Computed values

When MnCo₂Ni₉ (P4/mmm) (pressurized to 4 GPa) is calculated with WC (remark: doubtful), the DOS near E_F (about ±0.4 eV) is 1.225 states/eV per atom.

When Ga6AlAsSb6 (R3m) (at 2 GPa) is calculated with OFR2, the computed band gap is 0.00 eV.

When MnGaSbS (R3m) is calculated with r2SCAN (remark: not the ground state), the net spin moment is 1.25 μ_B/atom.

When Mg₂RuH₆ (Fm3̄m) is calculated with HSE06, the computed band gap is 4.56 eV.

When MgTiN₂ (Pnma) is calculated with r2SCAN, the cell volume per atom is 11.4 Å³ per atom.

When Hf₄BC₃ (Pm3̄m) (uniaxially strained by +0.8% along [111]) is calculated with r2SCAN, the cell volume per atom is 12.8 Å³ per atom.

When TaTiW₄ (C2/m) (uniaxially strained by +1.6% along [010]) is calculated with r2SCAN, the lattice parameter a is 10.12 Å, the lattice parameter b is 3.229 Å, the c lattice constant is 6.329 Å, the ρ is 16.31 g cm⁻³, the mean distance to the closest neighbouring atom is 2.735 Å and the shortest bond length from Ti to its first coordination sphere is 2.793 Å.

We ran PET-OMat-S (machine-learned potential) on Mn₂Fe₂Ni₃ (R3m) and found that its cell volume per atom is 10.7 Å³ per atom.

When Na₂ScBiSe₂S₂ (P2/m) is calculated with vdW-DF-cx (remark: doubtful), the conduction-band effective mass is 0.75 mₑ.

We ran HSE06 on NaCaScF₆ (P3) and found that its cell volume per atom is 11.4 Å³ per atom.

When ZrInAl2 (P4/mmm) is calculated with r2SCAN, the DOS near E_F (about ±0.2 eV) is 0.486 states/eV per atom, the Voigt–Reuss–Hill shear modulus is 49.73 GPa, the E_Hill is 128.0 GPa, the elastic constant C11 is 149.5 GPa, the elastic constant C12 is 94.20 GPa and the elastic constant C13 is 59.88 GPa.

When FeSbO₄ (I4₁md) (FM state) is calculated with mBEEF, the net spin moment is 0.50 μ_B/atom.

We ran PET-OMat-S (machine-learned potential) on BiHf₅N₄ (C2/m) and found that its bulk modulus B_0 is 167 GPa.

When Sr3PbCu2O6 (P1) (C2 order) is calculated with r2SCAN (remark: doubtful), the maximum spin magnetic moment on a single atom is 0.447 μ_B.

When In₄GeSb₂Se (I4̄2m) is calculated with HSE06 (remark: doubtful: the gap is so narrow that the bands may be inverted), the direction-averaged hole mass m_h (harmonic mean) is 0.045 mₑ.

We ran SOGGA on ordered Ga₀.₇₅Al₀.₂₅Se₀.₆₂₅S₀.₃₇₅ (P3m1) and found that its direction-averaged hole mass m_h (harmonic mean) is 0.549 mₑ.